First-principles data

With MACE-MPA-0 (machine-learned potential), we obtain for RhCu3Al8 (space group C2) (-2.4% biaxial strain in the (001) plane) an energy relative to the unstrained structure of 9.564 meV atom⁻¹ and a direction-averaged in-plane stress σip (positive for tension) of -4.281 GPa. Calculations on Ru3Rh (space group Pmm2) with PBEsol yield a mean atomic volume of 13.4 A^3/atom.